Calculated properties

formula & symmetry & theory & atomic volume [Å^3/atom] \\
\hline
Ce$_{4}$NiOS$_{6}$ & P6$_{3}$mc, #186 & DFT-r2SCAN & 20.9 \\